crystal; space group; theory; N(E) within ~0.2 eV of EF [states/eV per atom]
Ti2MoN3; Immm; AM05; 0.450